substitutional Pd at the Ni site 1.4 Å below the Al-terminated NiAl(100) surface by rev-vdW-DF2 (remark: this method missed its lab check on pure metals; the clean slab may be magnetic) -> E_sub (Pd from Pd(s), Ni to FM Ni(s)) -0.23 eV
Cu_Ti defect 3.1 Å beneath the Si/Ti-terminated (210) surface of TiSi, in the b < c < a setting by BEEF-vdW on rescaled rev-vdW-DF2 geometries (remark: the same calculation in rev-vdW-DF2 missed its lab check on pure metals) -> energy to replace one titanium atom with copper using the elemental solids as reservoirs 2.69 eV, solute segregation energy (zero at the corresponding site 5.1 Å deep, negative where this site is more stable) -0.14 eV
Zr in place of one Rh atom 4.0 Å below the Rh(110) surface by r2SCAN+rVV10 on rescaled rev-vdW-DF2 geometries (remark: the same calculation in rev-vdW-DF2 missed its lab check on pure metals) -> energy to replace one rhodium atom with zirconium using the elemental solids as reservoirs -2.49 eV, solute segregation energy (zero at the corresponding site 5.2 Å deep, negative where this site is more stable) -0.16 eV
S_Mo in MoSi₂(10-11) (hexagonal, Si termination, site depth 1.7 Å), S moves off-site on relaxation by BEEF-vdW on rescaled rev-vdW-DF2 geometries (remark: the same calculation in rev-vdW-DF2 missed its lab check on pure metals; metastable, as the impurity lies lower away from the site) -> E_f(S_Mo) referenced to H₂S(g) − H₂(g) and solid Mo 1.51 eV, solute segregation energy (zero at the corresponding site 4.6 Å deep, negative where this site is more stable) -2.71 eV
Si-terminated C49-TiSi₂(021) with one Ti atom 4.5 Å below the surface replaced by S, cell axes a < c < b, S moves off the lattice site on relaxation by rev-vdW-DF2 (remark: this method missed its lab check on pure metals; the real surface would probably be partly covered by its own adatoms; metastable, as a structure with a displaced host atom lies lower) -> E_f(S_Ti) referenced to H₂S(g) − H₂(g) and solid Ti 3.70 eV
one Sn dopant atom occupying a lattice site in the surface plane of FM Ni(100) by rev-vdW-DF2 (remark: this method missed its lab check on pure metals) -> E_sub(Sn_Ni), references solid α-Sn and FM solid Ni -1.82 eV, solute segregation energy (zero at the corresponding site 5.2 Å deep, negative where this site is more stable) -1.69 eV
Pd on one N site 4.3 Å below the TiN(100) surface by r2SCAN+rVV10 on rescaled rev-vdW-DF2 geometries (remark: the same calculation in rev-vdW-DF2 missed its lab check on pure metals) -> substitutional formation energy of Pd on the N site relative to bulk Pd and NH₃(g) − 3/2 H₂ 6.53 eV
one Ti-for-Si substitution 5.6 Å deep in ZrSi₂(021) with Si termination, lattice parameters c < a < b, Ti relaxed off-site by RPBE on rescaled rev-vdW-DF2 geometries (remark: the same calculation in rev-vdW-DF2 missed its lab check on pure metals) -> energy to replace one silicon atom with titanium using the elemental solids as reservoirs 1.07 eV